First-principles data

crystal & case & theory & remark & result \\
\hline
a free-standing (101) film of 6 cation layers cut from tetragonal (P42/nmc) HfO2 & indexed on a 3.6 × 3.6 × 5.2 Å cell, 1×2 cell, bare, doped with 2 Y for Hf and 1 O vacancy per 89 Å² cell, dopants in the second cation layer & r2SCAN+rVV10 & not checked against measurements; the doped film is only metastable & mean effective coordination number of Y 7.7; mean bond length of Y 2.334 Å; mean Bader charge of Y 2.26 e; shortest distance from Y to Y 7.12 Å; shortest distance from Y to O vacancy 4.18 Å; mean change in the bond vectors far from the dopants 0.03 Å \\
anatase TiO2 with 4 Ce for Ti in 8 formula units & one quasi-random cell, stress-free, space group P21, the ideal anatase cell's axes a ≤ b, single domain at 0 K and fixed strain & LDA & the same calculation in r2SCAN+rVV10 missed its lab check; the anatase cell is probably only metastable; the anatase cell is partly reconstructed; functionals disagree on how polar it is; one mode may be slightly unstable & lowest principal static permittivity 23.8; middle principal static permittivity 24.6; highest principal static permittivity 37.4 \\
BCl3/Ge(100) adsorption system, bare p(2×2) substrate with buckled dimers & coverage 0.78 per nm², intact & r2SCAN+rVV10 & partly dissociated, with a bond stretched by over 18%; at best metastable, as a reacted form is lower in r2SCAN+rVV10 & deformation energy of the surface 0.49 eV; deformation energy of the adsorbate 2.30 eV; interaction energy of the deformed adsorbate and surface -3.78 eV; nonlocal dispersion term of the adsorption energy -0.31 eV; zero-point energy change on adsorption -0.02 eV; highest harmonic wavenumber of the adsorbate 808 cm-1 \\
clean Si(001)-2×1 with a single Ge atom immediately beneath the site & reaction SiH2Cl2(g) → SiHCl2* + H* (dissociative adsorption) at the two atoms of one dimer (bare Si and bare Si), 2.36 nm² cell & transition-state theory on HSE06-D3(BJ)//r2SCAN+rVV10 & r2SCAN+rVV10 missed its lab check on barriers & log10 of the rate constant of crossing the barrier in s⁻¹ (from the adsorbed state, 800 °C) 10.8; log10 of the rate constant of crossing the barrier in s⁻¹ (from the adsorbed state, 1000 °C) 10.9 \\
Ru at the Σ5 (310)[001] symmetric tilt grain boundary in bcc Mo & one solute atom per 0.78 nm² & r2SCAN & only its sign was checked against measurements & Rice-Wang change in the work of separation per solute atom (negative if embrittling) (solute left where the cleavage finds it) -0.20 eV; change in the work of separation per area (solute left where the cleavage finds it) -0.04 J/m² \\
aqueous HS⁻ & singlet; ligand, in any protonation state: sulfide & B3LYP-D4/C-PCM with no outer waters & - & harmonic wavenumber 2633 cm-1 \\
amorphous InGaZnO4 & Ga atom (bonded to 4 O; 3.22 Å from the defect) at interstitial H (charge -1; as a hydroxyl; nearest metals Zn at 2.3 Å, Ga at 2.3 Å, In at 2.6 Å, Ga at 2.7 Å and Ga at 3.2 Å) & HSE06 on r2SCAN geometries & such values missed their lab check; a learned potential made the glass; it may ionize in a larger cell; metals trap two of the electrons, and in HSE06 such forms are almost never as stable as charge +1; includes a lasting rearrangement of the glass & quadrupole coupling C_Q of ⁷¹Ga -17.4 MHz \\
one Xe atom on free-standing monolayer h-BN with a ten-atom hole (two fused rings) whose 8 rim atoms each carry one H & the relaxed defect's two sides differ, and one is called the upper & transition-state theory on r2SCAN+rVV10 & not checked against measurements; rough, by a factor of ten or more; no tunnelling & log10 of the rate of crossing the barrier through the sheet in s⁻¹ (per opening, from the gas at 1 bar, 25 °C) -4.3; log10 of the prefactor for crossing the barrier through the sheet in s⁻¹ (per opening, from the gas at 1 bar, 25 °C) 5.8; log10 of the rate of crossing the barrier through the sheet in s⁻¹ (per opening, from the gas at 1 bar, 400 °C) 1.5; log10 of the prefactor for crossing the barrier through the sheet in s⁻¹ (per opening, from the gas at 1 bar, 400 °C) 6.0 \\